Simulation summary

## quartz (SiO2) [P3_221, no. 154], P_{Si}–H_{i} center, charge -1, spin 1/2, about C1 symmetry, nucleus: O with 1 Si at 1.59 Å and 1 P at 1.72 Å, 1.72 Å from the atom with the most spin
r2SCAN on HSE06 geometries results
remark: this charge is never the stable one
eQV_zz/h at the ¹⁷O nucleus: -5.59 MHz
atomic spin population (Voronoi partitioning): 0.071 electrons

## baddeleyite-type HfO2, point defect C_{O}, charge -1, spin 1/2, on the O site with 4 Hf at a mean 2.20 Å, about C1 symmetry, nucleus: O with 3 Hf at 2.04 to 2.15 Å, 2.91 Å from the atom with the most spin
r2SCAN on HSE06 geometries results
remark: this charge is never the stable one
eQV_zz/h at the ¹⁷O nucleus: -0.61 MHz
atomic spin population (Voronoi partitioning): 0.028 electrons